First-principles data

Li2BaHgSb2 (space group P3m1) by r2SCAN meta-GGA → average volume per atom 27.1 Å3/atom